Task: estimate the RPBE result for interstitial C at the asymmetric 22° grain boundary (10 -9 -1 7)/(5 -11 6 7) in hcp Ru (site ranked 96 of 101 from the most stable by a learned potential, 0.84 solute atoms per nm²) (remark: not checked against measurements).
Answer: segregation energy from its most stable site in bulk Ru (negative if bound) 0.48 eV